First-principles data

Within GGA-PBEsol, orthorhombic Mn2Fe2Ni3 (Imm2) (remark: doubtful) is found to have a density of states within about 0.4 eV of the Fermi energy of 1.378 states/eV per atom, a spin polarization near the Fermi level of -15.00 % and a largest local spin magnetic moment μ_spin of 1.859 μB.

A vanadium atom occupying a tungsten lattice site (site 5 of 5) in monoclinic W5MoIr5Cu (Pm) (1 in 10) was studied in r2SCAN+SOC, where its density of states within about 0.4 eV of the Fermi energy equals 0.610 states/eV per atom.

Within GGA-PBEsol, Sn substituting for Al (5-fold site) in La2AuZn4Al3 (P-4m2) (1 in 12) is found to have a density of states within about 0.4 eV of the Fermi energy of 0.465 states/eV per atom.

A molybdenum atom occupying a titanium lattice site (MoTi) in tetragonal Ti2TaMn (P4/mmm) (1 in 16) was studied in GGA-PBEsol, where its density of states within about 0.4 eV of the Fermi energy equals 1.041 states/eV per atom.

A neutral vacant titanium site (VTi) (next to 3 N) in orthorhombic Ti4BN2 (Cmcm) (42-atom cell) was studied in HSE, where its density of states within about 0.4 eV of the Fermi energy equals 0.349 states/eV per atom.

Within GAM, orthorhombic Ti3Fe4P4 (Immm) is found to have a density of states within about 0.4 eV of the Fermi energy of 0.788 states/eV per atom.

Ir substituting for Co in TiCoPdGa (F-43m) (1 in 8) was studied in r²SCAN, where its density of states within about 0.4 eV of the Fermi energy equals 0.433 states/eV per atom, its spin polarization near the Fermi level equals 9.32 %, its cell spin magnetic moment equals 13.1 μB and its largest local spin magnetic moment μ_spin equals 1.699 μB.

orthorhombic WVS4 (Pmma) was studied in optB88-vdW, where its density of states within about 0.4 eV of the Fermi energy equals 0.499 states/eV per atom.

trigonal MgAuP (P3m1) was studied in rev-vdW-DF2, where its density of states within about 0.4 eV of the Fermi energy equals 0.198 states/eV per atom.

Co substituting for Ir in IrO2 (P42/mnm) (6.25% Co) was studied in GGA-PBEsol, where its density of states within about 0.4 eV of the Fermi energy equals 0.481 states/eV per atom.

cubic U3Pt3Sn4 (I-43d) was studied in r²SCAN (remark: not the ground state), where its density of states within about 0.4 eV of the Fermi energy equals 1.292 states/eV per atom, its spin polarization near the Fermi level equals 29.37 % and its largest local spin magnetic moment μ_spin equals 2.267 μB.

Within r2SCAN+SOC, a neutral Sb-on-Nb antisite (11-fold site) in Nb5Ge2Sb (I4/mcm) (32-atom cell) is found to have a density of states within about 0.4 eV of the Fermi energy of 0.521 states/eV per atom.